Task: estimate the RPBE//rev-vdW-DF2 result for detachment of the CCHCHCHCH ring from Ru(cyclo[CCHCHCHCH])* on Ru(0001), with both the ring and Ru remaining adsorbed (remark: this method puts whole depositions too far uphill).
Answer: energy change of the surface reaction, each species adsorbed on its own 0.42 eV

Task: estimate the rev-vdW-DF2 result for the reaction Mo(CH2CHCHCH2)3* → Mo(CH2CHCHCH2)2(CH2CHCHCH)* + H* on Mo(110) (remark: this method puts whole depositions too far uphill).
Answer: energy change of the surface reaction, each species adsorbed on its own -1.29 eV

Q: What does RPBE//rev-vdW-DF2 give for the HF(a) → F(a) + H(a) dissociation step on the Rh(111) facet (remark: not checked against measurements)?
A: The energy change of the surface reaction, each species adsorbed on its own is 0.13 eV.

Q: What does r2SCAN+rVV10 give for the etch step (*O)2Si(CH3)2 + HF(g) + H2O(g) → (*O)SiF(CH3)2 + *OH + H2O(g) (HF breaking the Si-O back bond, with H2O as the proton's relay) on amorphous SiO2 with 4.1 Si-CH3 per nm² (at the Si that starts bonded to O at 1.64, O at 1.65, C at 1.84 and C at 1.85 Å, whose 1.65 Å bond breaks, 1.45 nm² cell) (remark: not checked against measurements; may include the release of crowding strain; one patch of a glass that a learned potential made; one site of one small amorphous model)?
A: The reaction energy from separated reactants to separated products is -0.70 eV and the energy change on forming the adsorbed products from the separated reactants is -0.95 eV.